First-principles data

Q: What does LDA give for a (100)-oriented surface of Na2CdSiSe4 [No. 121] (11.2 Å film) (remark: doubtful: it includes the strain energy of another functional's geometry)?
A: The surface energy is 0.32 J/m².

Task: estimate the HISS result for Sc3AsSe [P21/m].
Answer: density of states within about 0.4 eV of the Fermi level 0.440 states/eV per atom

Q: What does MACE-MPA-0 (machine-learned potential) give for K3Rb2AuO2Te [No. 115]?
A: The volume is 32.3 Å³ per atom.

Task: estimate the PBEsol result for the point defect As_Fe in full-Heusler MnFe2Si (1 in 16).
Answer: density of states within about 0.4 eV of the Fermi level 0.833 states/eV per atom, spin polarisation near the Fermi level 71.40 %, net spin moment of the cell 27 μB and largest spin moment on one atom 2.438 μB

Task: estimate the PBEsol result for Sr2InSn [No. 225].
Answer: elastic constant C44 30.11 GPa and Poisson's ratio (Hill average) 0.290

Q: What does r2SCAN+SOC give for a (010)-oriented surface of La2AlSi [No. 38] (11.2 Å film)?
A: The work function is 3.13 eV.

Task: estimate the r2SCAN+rVV10 result for a (110)-oriented surface of V2MoCr [No. 123] (6.3 Å film).
Answer: work function 4.86 eV

Q: What does r2SCAN+D3(BJ) give for a 2D sheet of HfSnS2Te2 [No. 10] (2 layers)?
A: The mean distance to the nearest neighbour is 2.658 Å, the height between the outermost atoms is 10.29 Å and the mean spacing of the layers is 6.550 Å.

Task: estimate the r2SCAN result for La2CuSn6 [Amm2] (remark: doubtful).
Answer: density of states within about 0.2 eV of the Fermi level 0.212 states/eV per atom

Task: estimate the LMBJ result for the point defect I_Te in Cd2SeTe [No. 156] (1 in 9).
Answer: calculated widest gap near the Fermi level 1.415 eV and calculated gap between filled and empty levels 0.000 eV

Q: What does r2SCAN give for a (001)-oriented surface of scheelite-type CsTcO4 (3.5 Å film)?
A: The mean distance to the nearest neighbour is 1.929 Å, the distance between the film's outermost nuclei is 1.958 Å and the shortest distance between two atoms is 1.711 Å.

Task: estimate the r2SCAN+rVV10 result for Sc9Al3N2 [P-3m1].
Answer: density of states within about 0.4 eV of the Fermi level 0.761 states/eV per atom

Q: What does r2SCAN give for the point defect Si_V in zircon GdVO4 (1 in 6)?
A: The net spin moment of the cell is 41 μB and the largest spin moment on one atom is 6.933 μB.

Q: What does r2SCAN+SOC give for PdAuBi6 [No. 148]?
A: The density of states within about 0.4 eV of the Fermi level is 0.520 states/eV per atom.

Task: estimate the r2SCAN+D3(BJ) result for the neutral point defect V_Ra in Ra2LaOsO6 [No. 225] (30-atom cell, from the pure elements) (remark: not the ground state; doubtful: it includes the strain energy of another functional's geometry).
Answer: formation energy 6.35 eV

Q: What does r2SCAN give for the point defect Al_Sn (site 2 of 3) in Sn3Ge2 [No. 22] (1 in 18)?
A: The substitution energy is 0.06 eV.

Task: estimate the HSE06 result for a neutral Cs interstitial in CsMg4SbBi2 [P4/mmm] (32-atom cell, from the pure elements) (remark: doubtful: it includes the strain energy of another functional's geometry).
Answer: formation energy 3.25 eV

Q: What does HSE06 give for Ga substituting for Hg in Cd3HgS3Se [Cm] (1 in 4) (remark: doubtful: it includes the strain energy of another functional's geometry)?
A: The substitution energy is -0.08 eV.

Q: What does N12 give for the neutral point defect Sb_In (site 1 of 6) in In6P2AsSb3 [No. 6] (24-atom cell)?
A: The calculated gap between filled and empty levels is 0.000 eV.

Task: estimate the HSE06 result for a (100)-oriented surface of In2Ga2S3Se3 [No. 5] (4.8 Å film).
Answer: calculated band gap 1.48 eV

Q: What does PBEsol give for the point defect Ta_Mn in L12 MnPt3 (1 in 8)?
A: The spin polarisation near the Fermi level is 33.27 %, the net spin moment of the cell is 29.72 μB and the largest spin moment on one atom is 3.802 μB.

Task: estimate the PBEsol result for the (100) surface of YTaO4 [Pmn21] (5.3 Å film).
Answer: surface energy 1.13 J/m²

Q: What does r2SCAN+D3(BJ) give for S substituting for O in Ca4OCl6 [P63mc] (1 in 4)?
A: The calculated widest gap near the Fermi level is 5.102 eV and the calculated gap between filled and empty levels is 5.102 eV.

Task: estimate the HSE06 result for a (100)-oriented surface of Y2VAsO8 [No. 119] (10.6 Å film).
Answer: calculated band gap 4.85 eV